Simulation summary

Compound	Symmetry	System	Theory	Cutoff MFP giving half of the total lattice thermal conductivity at 300 K by the BTE with a machine-learned force field [nm]
Ba5Te4Se	I4/m, no. 87	temperature: 300	Boltzmann equation in PET-OMat (on a structure that the potential relaxed and DFT didn't)	20.9